First-principles data

Calculations on Zr3Co4Sn3 [Imm2] with r2SCAN yield a net magnetic moment of 0.00 μB per atom.

Calculations on Ti3Ni3BeP2 [P-62m] with r2SCAN yield a net magnetic moment of 0.00 μB per atom.

Calculations on Sr2Pd2Sn [Fdd2, no. 43] with r2SCAN yield a net magnetic moment of 0.00 μB per atom.

With r2SCAN+rVV10, we obtain for MgAl2Te4 [P-42m, no. 111] a density of 4.36 g/cm³, an energy above competing phases of 17 meV/atom and a cohesive energy of 3.43 eV/atom.